PtRu$_2$NiGe$_4$ [No. 6], $\mathrm{Au_{Ru}}$ (site 1 of 2), 12.5% Au / r²SCAN / a 5.573 Å / b-axis lattice constant 3.403 Å / c-axis length 6.403 Å / average distance from the dopant site to its 6 nearest neighbors 2.647 Å / atomic volume change ΔΩ/Ω$_0$ 1.938 %
Pt3Ge2 [Cmcm], Ta substituting for Ge (7-fold site), 1 in 12 / DFT-LDA / N(E) within ~0.4 eV of E$_F$ 0.385 states/eV per atom
(101) Nb$_4$MoGe$_3$ surface [No. 140], 4.5 Å film / r²SCAN / electron work function 4.4 eV
Zn$_2$Ti$_3$O$_8$ [No. 12], $\mathrm{Sb_{Zn}}$, 1 in 4 / GGA-PBEsol (remark: doubtful: the moment doesn't fit the electron count, so bands are partly filled on this k-mesh) / calculated largest eigenvalue gap in the neighborhood of the Fermi level 1.495 eV / calculated E$_{gap}$ (HOMO-LUMO) 0.000 eV
Pt$_9$ZnIn$_2$ [No. 123], neutral $\mathrm{Pt_{In}}$, 24-atom cell, from the pure elements / HSE (remark: doubtful: it includes the strain energy of another functional's geometry) / defect formation energy 2.4 eV
Hf$_2$TlC [No. 194] / r²SCAN / a 3.329 Å / c-axis length 14.74 Å; vs experimental value: a = 3.32, c = 14.62 Å (MAX phase)
Mn2CoNi [I-4m2] / PET-OMat-S (machine-learned potential) / C44 136.9 GPa / Poisson's ratio (Hill) 0.211 / polycrystalline longitudinal sound velocity 5.604 km/s / polycrystalline shear wave velocity 3.393 km/s / Debye characteristic temperature from elastic data 499.6 K
Li$_3$CuCl$_4$ [No. 160] / r²SCAN+rVV10 / calculated largest eigenvalue gap in the neighborhood of the Fermi level 2.238 eV / calculated E$_{gap}$ (HOMO-LUMO) 2.238 eV
Ca$_2$IrPtSn$_4$ [No. 38] / r²SCAN / ρ 8.664 g/cc / mean nearest-neighbour (NN) spacing 2.824 Å / a 7.597 Å / b-axis lattice constant 4.360 Å / c-axis length 10.91 Å / average distance from Ca to its 13 nearest neighbors 3.357 Å
RbScTe$_2$ [No. 166] / GGA-PBEsol / lowest Γ-point phonon frequency excluding acoustic modes (imaginary reported as negative) 67.69 cm-1
RuCoNi [No. 12] / r²SCAN / N(E) within ~0.2 eV of E$_F$ 1.207 states/eV per atom / spin polarization near the Fermi level -13.24 % / maximum site-projected spin moment 1.968 μ_B
güggenite (MgCu$_2$O$_3$), $\mathrm{Ga_{Mg}}$, 1 in 8 / r²SCAN+D3(BJ)-ATM / N(E) within ~0.4 eV of E$_F$ 0.392 states/eV per atom
MgScTaO$_5$ [No. 38], $\mathrm{N_{O}}$ (site 2 of 6), 1 in 30 / r²SCAN / calculated largest eigenvalue gap in the neighborhood of the Fermi level 2.841 eV / calculated E$_{gap}$ (HOMO-LUMO) 1.094 eV
ordered GaSe$_{0.5}$S$_{0.5}$ [No. 8], neutral $\mathrm{Ga_{Se}}$ (site 2 of 3), 36-atom cell, from the pure elements / rVV10 / defect formation energy 2.6 eV
Pd2SnSe3 [P-3m1], (0001) surface, 10.0 Å film / HSE / electron work function 4.7 eV
CuInSiO4 [Imma], Bi substituting for Si, 1 in 6 / SCAN+rVV10 / net spin magnetization integrated over the cell 0.999 μ_B / maximum site-projected spin moment 0.394 μ_B